DFT results

Within r²SCAN+rVV10, KTl<sub>2</sub>SbCl<sub>6</sub> (No. 146) is found to have a nearest-neighbour Sb–Cl distance of 2.59 Å, a nearest-neighbour K–Cl distance of 3.00 Å and a nearest-neighbour Tl–Cl distance of 3.17 Å.

Ti2AgZn (P4mm) was studied in r2SCAN meta-GGA, where its nearest-neighbour Ag–Zn distance equals 2.72 Å, its nearest-neighbour Ti–Zn distance equals 2.80 Å and its minimum Ti–Ti interatomic distance equals 2.82 Å.

TiNbMn2 (P4/mmm) was studied in r2SCAN meta-GGA, where its nearest-neighbour Nb–Mn distance equals 2.61 Å and its nearest-neighbour Ti–Mn distance equals 2.61 Å.

Within r2SCAN meta-GGA, YMg<sub>2</sub>GeN (No. 123) is found to have a nearest-neighbour Mg–N distance of 2.13 Å, a nearest-neighbour Y–N distance of 2.36 Å and a nearest-neighbour Y–Ge distance of 3.01 Å.

Within r²SCAN+rVV10, Ag6AuTe4 (Cm) is found to have a nearest-neighbour Au–Te distance of 2.73 Å, a nearest-neighbour Ag–Te distance of 2.80 Å and a minimum Ag–Ag interatomic distance of 2.82 Å.

Ba<sub>6</sub>AgAu<sub>2</sub>P (No. 146) was studied in r2SCAN meta-GGA, where its nearest-neighbour Ba–P distance equals 3.16 Å, its nearest-neighbour Ba–Au distance equals 3.31 Å and its nearest-neighbour Ba–Ag distance equals 3.43 Å.

Within r2SCAN meta-GGA, calcium disulfide (No. 140) is found to have a minimum S–S interatomic distance of 2.10 Å and a nearest-neighbour Ca–S distance of 2.95 Å.

La<sub>3</sub>SnO<sub>2</sub> (No. 139) was studied in r2SCAN meta-GGA, where its nearest-neighbour La–O distance equals 2.41 Å and its nearest-neighbour La–Sn distance equals 3.41 Å.

CeHg<sub>4</sub>Pb (No. 191) was studied in r2SCAN meta-GGA, where its minimum Hg–Hg interatomic distance equals 2.95 Å, its nearest-neighbour Ce–Hg distance equals 3.37 Å and its nearest-neighbour Ce–Pb distance equals 3.41 Å.

Within r²SCAN+rVV10, Na<sub>2</sub>TlScBr<sub>6</sub> (No. 146) is found to have a nearest-neighbour Sc–Br distance of 2.65 Å, a nearest-neighbour Na–Br distance of 2.87 Å and a nearest-neighbour Tl–Br distance of 3.15 Å.

Within r2SCAN meta-GGA, H6KRb2Rh (Fm-3m, #225) is found to have a nearest-neighbour Rh–H distance of 1.67 Å, a nearest-neighbour K–H distance of 2.61 Å and a nearest-neighbour Rb–H distance of 3.06 Å.

V3CoRh2 (Cmmm) was studied in r2SCAN meta-GGA, where its nearest-neighbour V–Co distance equals 2.51 Å and its nearest-neighbour V–Rh distance equals 2.58 Å.